Simulation summary

Within PBEsol+U, a sheet of CoCrCl6 is found to have a largest local magnetic moment (spin contribution) of 2.800 μB.